Simulation summary

[r2SCAN+D3(BJ)] gamma-Si3N4 (space group Fd-3m) (remark: doubtful: it includes the strain energy of another functional's geometry): energy difference ΔE with respect to the P63/m phase = 134.6 meV per atom